Compound  Symmetry  Method  Result
NaInMo2O8  P-1  r2SCAN meta-GGA  avg. Bader vol. (Na) 9.1 Å³; avg. Bader vol. (In) 11.5 Å³; avg. Bader vol. (Mo) 11.2 Å³; avg. Bader vol. (O) 18.0 Å³
Mg2Rh5AgB2  P4/mbm  r2SCAN meta-GGA  avg. Bader vol. (Mg) 5.6 Å³; avg. Bader vol. (Rh) 18.5 Å³; avg. Bader vol. (Ag) 15.5 Å³; avg. Bader vol. (B) 7.1 Å³
YRuAl11  C2/m  r2SCAN meta-GGA  avg. Bader vol. (Y) 16.4 Å³; avg. Bader vol. (Ru) 36.1 Å³; avg. Bader vol. (Al) 14.8 Å³
La2ScSi2  P4/mbm  r2SCAN meta-GGA  avg. Bader vol. (La) 24.8 Å³; avg. Bader vol. (Sc) 19.8 Å³; avg. Bader vol. (Si) 29.3 Å³
CaAgZn  Imm2  r2SCAN meta-GGA  avg. Bader vol. (Ca) 14.9 Å³; avg. Bader vol. (Ag) 28.2 Å³; avg. Bader vol. (Zn) 22.5 Å³
Pb2Cu(AsO4)2  C2/m  r2SCAN+U  avg. Bader vol. (Pb) 22.2 Å³; avg. Bader vol. (Cu) 13.5 Å³; avg. Bader vol. (As) 7.8 Å³; avg. Bader vol. (O) 15.7 Å³
Tl3Mn2HfTe6  C2/m  r2SCAN+rVV10  avg. Bader vol. (Tl) 30.0 Å³; avg. Bader vol. (Mn) 14.0 Å³; avg. Bader vol. (Hf) 15.3 Å³; avg. Bader vol. (Te) 37.3 Å³
Y3NiRh  P21/m  r2SCAN meta-GGA  avg. Bader vol. (Y) 18.3 Å³; avg. Bader vol. (Ni) 23.1 Å³; avg. Bader vol. (Rh) 37.1 Å³
CaCe2Se2F4  I4/mmm  r2SCAN meta-GGA  avg. Bader vol. (Ca) 11.7 Å³; avg. Bader vol. (Ce) 18.6 Å³; avg. Bader vol. (Se) 28.6 Å³; avg. Bader vol. (F) 13.8 Å³
ordered CdTe0.25Se0.75  P-43m  r2SCAN+rVV10  avg. Bader vol. (Cd) 22.8 Å³; avg. Bader vol. (Te) 42.7 Å³; avg. Bader vol. (Se) 35.1 Å³
Sr2AlZrS5  Cmc21  r2SCAN meta-GGA  avg. Bader vol. (Sr) 18.4 Å³; avg. Bader vol. (Al) 5.2 Å³; avg. Bader vol. (Zr) 14.0 Å³; avg. Bader vol. (S) 30.0 Å³
ScTaAl2  Pmmm  r2SCAN meta-GGA  avg. Bader vol. (Sc) 12.2 Å³; avg. Bader vol. (Ta) 21.8 Å³; avg. Bader vol. (Al) 18.4 Å³
La2CuAl3  Fmmm  r2SCAN meta-GGA  avg. Bader vol. (La) 24.2 Å³; avg. Bader vol. (Cu) 23.9 Å³; avg. Bader vol. (Al) 24.3 Å³
β-SiB3  -  r2SCAN meta-GGA  avg. Bader vol. (Si) 12.9 Å³; avg. Bader vol. (B) 9.3 Å³
BaSi  Cmcm  r2SCAN meta-GGA  avg. Bader vol. (Ba) 30.9 Å³; avg. Bader vol. (Si) 32.4 Å³
Cs2AmTe3O12  R-3m  r2SCAN meta-GGA  avg. Bader vol. (Cs) 36.9 Å³; avg. Bader vol. (Am) 15.7 Å³; avg. Bader vol. (Te) 8.5 Å³; avg. Bader vol. (O) 14.8 Å³